Calculated properties

We ran r2SCAN on HSE06 geometries on interstitial W in corundum (Al₂O₃) (charge +2, spin 1, about S6 symmetry, nucleus: O with 4 Al at 1.86 to 1.97 Å, 4.26 Å from the atom with the most spin, mean of 6 alike) (remark: in a test radical the isotropic part was over 25% off the all-electron value) and found that its isotropic ¹⁷O hyperfine coupling a is -0.70 MHz and its axial ¹⁷O hyperfine coupling b (A∥ = a + 2b) is -0.25 MHz.

When Ti on Mg's site next to a vacancy of Mg in MgO (Fm-3m) (charge -1, spin 1/2, about Cs symmetry, nucleus: O with 6 Mg at 2.08 to 2.14 Å, 4.69 Å from the atom with the most spin, mean of 2 alike) is calculated with DD-PBE0 on HSE06 geometries, the isotropic ¹⁷O hyperfine coupling a is -0.36 MHz, the axial ¹⁷O hyperfine coupling b (A∥ = a + 2b) is -0.16 MHz, the quadrupole coupling eQVzz/h of ¹⁷O is 0.29 MHz and the net spin on the atom (in its Voronoi cell) is 0.000 electrons.

We ran hybrid DFT (HSE06) on the complex formed by Sr at the Hf position and Sn at the Hf position in monoclinic HfO₂ (P2₁/c) (charge -1, spin 1/2, about C1 symmetry, nucleus: O with 3 Hf at 2.05 to 2.12 Å, 2.71 Å from the atom with the most spin) (remark: this charge is never the stable one) and found that its isotropic ¹⁷O hyperfine coupling a is -4.78 MHz, its axial ¹⁷O hyperfine coupling b (A∥ = a + 2b) is -3.71 MHz, its quadrupole coupling eQVzz/h of ¹⁷O is -0.71 MHz, its field-gradient asymmetry η is 0.88, its net spin on the atom (in its Voronoi cell) is 0.020 electrons and its net s spin on the atom (in its PAW sphere) is 0.001 electrons.

When Ti at the Zr position in monoclinic ZrO₂ (P2₁/c) (charge -1, spin 1/2, about C1 symmetry, nucleus: O with 3 Zr at 2.13 to 2.25 Å and 1 Ti at 2.20 Å, 2.2 Å from the atom with the most spin) is calculated with hybrid DFT (HSE06), the isotropic ¹⁷O hyperfine coupling a is 2.27 MHz, the axial ¹⁷O hyperfine coupling b (A∥ = a + 2b) is -1.40 MHz, the quadrupole coupling eQVzz/h of ¹⁷O is -0.59 MHz, the field-gradient asymmetry η is 0.84, the net spin on the atom (in its Voronoi cell) is 0.010 electrons and the net p spin on the atom (in its PAW sphere) is -0.001 electrons.

We ran hybrid DFT (HSE06) on the complex formed by Sn at the Ga position and Mg at the Ga position in beta-Ga₂O₃ (charge +1, spin 1/2, on the Ga site with 6 O at a mean 2.00 Å and the Ga site with 6 O at a mean 2.00 Å, about C1 symmetry, nucleus: O with 2 Ga at 1.92 to 2.09 Å and 1 Mg at 2.12 Å, with the most spin) and found that its isotropic ¹⁷O hyperfine coupling a is -52.5 MHz, its axial ¹⁷O hyperfine coupling b (A∥ = a + 2b) is -129 MHz, its quadrupole coupling eQVzz/h of ¹⁷O is -14.1 MHz, its field-gradient asymmetry η is 0.42, its net spin on the atom (in its Voronoi cell) is 0.874 electrons and its net s spin on the atom (in its PAW sphere) is 0.013 electrons.

We ran r2SCAN on HSE06 geometries on Mn at the Hf position in ordered Hf₀.₅Zr₀.₅O₂ (Pc) (polar orthorhombic phase, Hf and Zr in alternate (001) planes, charge -1, spin 2, about C1 symmetry, nucleus: O with 1 Mn at 1.97 Å, 1 Hf at 2.07 Å and 1 Zr at 2.20 Å, 1.97 Å from the atom with the most spin) (remark: in a test radical the isotropic part was over 25% off the all-electron value) and found that its isotropic ¹⁷O hyperfine coupling a is -1.10 MHz and its axial ¹⁷O hyperfine coupling b (A∥ = a + 2b) is 1.94 MHz.

When Hf on Ge's site next to a vacancy of O in alpha-quartz GeO2 (P3121) (charge +1, spin 1/2, about C1 symmetry, nucleus: O with 2 Ge at 1.73 to 1.77 Å, 1.77 Å from the atom with the most spin) is calculated with DD-PBE0 on HSE06 geometries (remark: this charge is never the stable one), the isotropic ¹⁷O hyperfine coupling a is -106 MHz, the axial ¹⁷O hyperfine coupling b (A∥ = a + 2b) is -11.9 MHz, the quadrupole coupling eQVzz/h of ¹⁷O is -8.02 MHz and the net spin on the atom (in its Voronoi cell) is 0.078 electrons.